1. Fe5Al4Si (space group P4/mmm): DFT-r2SCAN volumetric mass density 5.77 g/cm3, formation energy ΔE$_{cp}$ relative to the most competing phases 36 meV atom⁻¹, cohesive energy 4.46 eV atom⁻¹, DOS at the Fermi level 0.63 per eV per atom
2. β-ZnMoO$_{4}$: r2SCAN+U volumetric mass density 5.72 g/cm3, formation energy ΔE$_{cp}$ relative to the most competing phases -29 meV atom⁻¹ [measured: ZnMoO4 (P-1): density = 4.34 g/cm³]
3. marcasite-type NiSb$_{2}$: DFT-r2SCAN volumetric mass density 7.92 g/cm3, formation energy ΔE$_{cp}$ relative to the most competing phases -22 meV atom⁻¹, cohesive energy 3.44 eV atom⁻¹, DOS at the Fermi level 0.42 per eV per atom [measured: density = 8 g/cm³ (nisbite, calculated from X-ray cell)]
4. triclinic Li$_{9}$V$_{5}$Si$_{2}$O$_{16}$ (space group P$\bar{1}$): r2SCAN+U volumetric mass density 3.84 g/cm3, formation energy ΔE$_{cp}$ relative to the most competing phases 46 meV atom⁻¹
5. tetragonal Ag$_{2}$CuSbS$_{4}$ (space group I$\bar{4}$2m): DFT-r2SCAN volumetric mass density 4.91 g/cm3, formation energy ΔE$_{cp}$ relative to the most competing phases 33 meV atom⁻¹, cohesive energy 3.20 eV atom⁻¹
6. rhombohedral SrSiF$_{6}$ (space group R$\bar{3}$m): r2SCAN+rVV10 volumetric mass density 4.17 g/cm3, formation energy ΔE$_{cp}$ relative to the most competing phases -131 meV atom⁻¹, cohesive energy 5.37 eV atom⁻¹
7. Ag5Al7Pr (space group Imm2, No. 44): DFT-r2SCAN volumetric mass density 6.24 g/cm3, formation energy ΔE$_{cp}$ relative to the most competing phases 0 meV atom⁻¹, DOS at the Fermi level 0.26 per eV per atom
8. CuAuSn (space group I4/mmm): r2SCAN+rVV10 volumetric mass density 11.82 g/cm3, formation energy ΔE$_{cp}$ relative to the most competing phases 14 meV atom⁻¹, cohesive energy 3.88 eV atom⁻¹, DOS at the Fermi level 0.28 per eV per atom
9. trigonal Sc$_{3}$Sb$_{2}$S (space group P$\bar{3}$m1): DFT-r2SCAN volumetric mass density 5.01 g/cm3, formation energy ΔE$_{cp}$ relative to the most competing phases 62 meV atom⁻¹, DOS at the Fermi level 0.32 per eV per atom
10. hexagonal Ca$_{3}$SbBO$_{3}$ (space group P6$_{3}$/mmc): DFT-r2SCAN volumetric mass density 3.43 g/cm3, formation energy ΔE$_{cp}$ relative to the most competing phases -42 meV atom⁻¹, cohesive energy 5.54 eV atom⁻¹
11. dhcp FeH (space group P63/mmc): DFT-r2SCAN volumetric mass density 6.90 g/cm3, formation energy ΔE$_{cp}$ relative to the most competing phases 71 meV atom⁻¹, cohesive energy 3.43 eV atom⁻¹, DOS at the Fermi level 0.47 per eV per atom
12. cubic FeRh$_{7}$ (space group Fm$\bar{3}$m): DFT-r2SCAN volumetric mass density 11.84 g/cm3, formation energy ΔE$_{cp}$ relative to the most competing phases -6 meV atom⁻¹, cohesive energy 5.41 eV atom⁻¹, DOS at the Fermi level 0.90 per eV per atom
13. rock-salt DyP: DFT-r2SCAN volumetric mass density 7.07 g/cm3, DOS at the Fermi level 0.079 per eV per atom [measured: density = 7.107 g/cm³ (X-ray)]
14. tetragonal Mo$_{3}$B$_{2}$ (space group P4/mbm): DFT-r2SCAN volumetric mass density 9.04 g/cm3, formation energy ΔE$_{cp}$ relative to the most competing phases 19 meV atom⁻¹, cohesive energy 6.24 eV atom⁻¹, DOS at the Fermi level 0.47 per eV per atom [measured: density = 9.07 g/cm³ (tetragonal, theoretical density from lattice)]
15. Hf2CSb (space group P63/mmc): optB86b-vdW volumetric mass density 11.83 g/cm3, formation energy ΔE$_{cp}$ relative to the most competing phases 11 meV atom⁻¹, DOS at the Fermi level 0.46 per eV per atom
16. Th2PbC2 (space group C2/c): DFT-r2SCAN volumetric mass density 10.27 g/cm3, cohesive energy 6.46 eV atom⁻¹, DOS at the Fermi level 0.422 per eV per atom